Computed values

Task: estimate the r2SCAN result for Ir substituting for Co (site 1 of 3) in RhCo7 [P-6m2] (1 in 21) (remark: doubtful: it includes the strain energy of another functional's geometry).
Answer: substitution energy -0.11 eV